Simulation summary

| formula | space group | system | theory | remark | lowest optical phonon frequency at Γ (imaginary shown as negative) [cm-1] |
|---|---|---|---|---|---|
| orthorhombic NbTaN2 | Imm2 | biaxially strained by -1% in the (001) plane | PBEsol | - | 198.6 |
| cubic AlCoCuMn | F-43m | - | HSE06 | - | 180.8 |
| Fe7Cu | Fm-3m | - | EAM (force field) | - | 92.19 |
| LaBi2 | Pnma | - | SevenNet-l3i5 (machine-learned potential) | - | 32.62 |
| orthorhombic PdCoMnV | Pmmm | - | PBEsol | doubtful | 143.1 |
| SrZrNi2Sb2 | R3m | - | SevenNet-0 (machine-learned potential) | - | 66.29 |
| monoclinic Ni3ZrGe4 | Pm | - | MACE-MPA-0 (machine-learned potential) | - | 64.93 |
| ScCu3AlO6 | R3m | - | MACE-MPA-0 (machine-learned potential) | - | 32.84 |
| tetragonal Ga2CdO4 | P-42m | - | MACE-MPA-0 (machine-learned potential) | - | 91.53 |
| orthorhombic Au3La4Ge | Pmm2 | - | PET-OMat-S (machine-learned potential) | - | 19.95 |
| LuGa3 | I4/mmm | - | PET-OMat-S (machine-learned potential) | - | 58.02 |
| trigonal GaIn7N5As3 | P3m1 | - | PET-OMat-S+D3(BJ) (machine-learned potential) | - | 12.49 |
| YRh2GaPb | P4/nmm | - | PBEsol | - | 38.89 |
| orthorhombic PdCoSi2 | Pmc21 | - | MACE-MPA-0 (machine-learned potential) | - | 95.95 |
| monoclinic InLuCl2Br4 | C2 | - | SevenNet-l3i5+D3(BJ) (machine-learned potential) | - | 44.81 |
| tetragonal CoV5Si2 | P-4m2 | - | PBEsol | - | 197.2 |